Calculated properties

formula; symmetry; functional; calculated band gap Eg [eV]
Zr5Hg3; P4/mmm; r2SCAN meta-GGA; 0.00